Simulation summary

Crystal	Symmetry	Case	Functional	Work function Φ [eV]
La5Ag3 (110)	P4/mmm	13.3 Å thick layer	DFT-HSE06	2.81
CeRuSi3	I4mm	(100) surface, 10.4 Å film	DFT-PBEsol	4.14
LaFe2PN (100)	Cmcm	3.7 Å thick layer	DFT-PBEsol	3.48
Zr3Fe2Cu	-	(110) film, about 9 Å thick	SOGGA	3.97